Simulation summary

We ran DFT-PBEsol on ZnK4Sb2(11-20) surface in R-3m, no. 166 (film 8.9 angstroms in thickness) and found that its calculated smallest direct gap is 0.450 eV.
When LuFrSe2(11-20) surface in R-3m, no. 166 (film 10.3 angstroms in thickness) is calculated with optB86b-vdW, the ionization potential is 4.01 eV.
We ran DFT-r2SCAN on sodium replacing calcium (Na_Ca) in MnCrCaP2 in I-4m2, no. 119 (on 1 of 5 sublattice sites) and found that its density of states within about 0.4 eV of the Fermi level is 0.460 states/eV per atom, its spin polarisation near the Fermi level is -24.68 %, its net spin moment of the cell is 18.85 μB and its largest spin moment on one atom is 2.303 μB.
We ran DFT-HSE06 on sulfur replacing oxygen (S_O) (site 3 of 3) in V2Y2O7 in C2/m, no. 12 (on 1 of 21 sublattice sites) (remark: doubtful: it includes the strain energy of another functional's geometry) and found that its substitution energy is 2.16 eV.
When a neutral gold vacancy (V_Au) in CuAuY2Si2 in P-6m2, no. 187 (supercell size: 24 atoms, reference: pure elements) is calculated with DFT-HSE06 (remark: doubtful: it includes the strain energy of another functional's geometry), the defect formation energy is 1.77 eV.
We ran DFT-PBEsol on the (100) surface of U2TlSe6 in Immm (5.9 Å film) and found that its work function is 4.05 eV.
When Al2AgNi3Ti6 in I4mm, no. 107 is calculated with DFT-PBEsol, the volume is 14.5 Å³ per atom.
We ran optB88-vdW on the (100) surface of Y2Pd2Al in P4/mbm (11.1 Å film) and found that its density of states within about 0.2 eV of the Fermi level is 0.670 states/eV per atom.
When MgY3Ir2RhZn2 in Amm2 is calculated with DFT-PBEsol, the bulk modulus is 112 GPa.
When the (100) surface of MgY2Ga2 in P4/mbm (14.6 Å film) is calculated with vdW-DF3-opt2, the work function is 3.46 eV.
We ran DFT-r2SCAN on La4PtSeTeS in Imma and found that its density of states within about 0.4 eV of the Fermi level is 0.680 states/eV per atom and its energy of mixing from La4PtSeS2 and La4PtSeTe2 in the Imma structure is 70.65 meV/atom.
We ran DFT-HSE06 on aluminum replacing silicon (Al_Si) in magnesium orthosilicate (Mg2SiO4) in Fddd, no. 70 (on 1 of 4 sublattice sites) and found that its calculated widest gap near the Fermi level is 5.003 eV, its calculated gap between filled and empty levels is 0.288 eV, its net spin moment of the cell is 1 μB and its largest spin moment on one atom is 0.197 μB. In the lab, undoped Mg2SiO4 (forsterite, Pnma) shows an optical gap of 7.5 eV (single crystal, onset of absorption, possibly excitonic, band gap may be higher, optical transmission).
We ran DFT-HSE06 on a neutral Sr vacancy in SrIn4Ga3 in P4/mmm (32-atom cell) and found that its density of states within about 0.4 eV of the Fermi level is 0.287 states/eV per atom.
We ran DFT-PBEsol on Mn6BSiGe in P-6 and found that its density of states within about 0.4 eV of the Fermi level is 0.909 states/eV per atom, its spin polarisation near the Fermi level is 45.60 %, its largest spin moment on one atom is 2.079 μB and its energy of mixing from Mn6BGe2 and Mn6BSi2 in the P-62m structure is 1.572 meV/atom.
We ran DFT-r2SCAN on Sn2In3RhSc3(10-10) surface in P-62m, no. 189 (film 6.3 angstroms in thickness) and found that its work function is 4.05 eV.
We ran DFT-PBEsol on ordered Mg0.8Zn0.2Se(11-20) surface in R3m, no. 160 (film 8.3 angstroms in thickness) and found that its electron affinity is 3.63 eV.
We ran DFT-HSE06 on Te substituting for Br (site 2 of 2) in CaH2PbO2Br2 in Cm (1 in 8) and found that its calculated widest gap near the Fermi level is 2.212 eV, its calculated gap between filled and empty levels is 0.040 eV, its net spin moment of the cell is 1 μB and its largest spin moment on one atom is 0.543 μB.
We ran DFT-r2SCAN on a neutral copper vacancy (V_Cu) (next to 6 Co, 2 Cu and 4 Ni) in Cu2Ni3Co5 in Pm, no. 6 (40 atoms per supercell) and found that its density of states within about 0.4 eV of the Fermi level is 0.913 states/eV per atom, its spin polarisation near the Fermi level is -70.40 % and its largest spin moment on one atom is 2.004 μB.
We ran EAM (force field) on CuPt2Co2 in Imm2, no. 44 (remark: without LO-TO splitting) and found that its top optical phonon is 264 cm⁻¹.
We ran HSE03 on the (001) surface of NaMoF6 in Fm-3m (8.4 Å film) (remark: doubtful: this k-mesh is coarse for a metal) and found that its ionization potential is 7.17 eV.
We ran r2SCAN+rVV10 on Ta4GeS7 in Cm, no. 8 (closely spaced dopants) and found that its density of states within about 0.4 eV of the Fermi level is 0.524 states/eV per atom and its interaction energy of the pair (negative for attraction) is -1.710 eV.
When CuCo2Zr2(100) surface in P4/mbm, no. 127 (film 13.2 angstroms in thickness) is calculated with HSE12s, the density of states within about 0.2 eV of the Fermi level is 0.772 states/eV per atom.
When Mg2Hg4S2Te3Se in P1 is calculated with optPBE-vdW (remark: doubtful: it includes the strain energy of another functional's geometry), the energy of formation is -0.44 eV per atom.
We ran DFT (LDA) on Pt3Ag5 in Cmmm and found that its density of states within about 0.4 eV of the Fermi level is 0.560 states/eV per atom.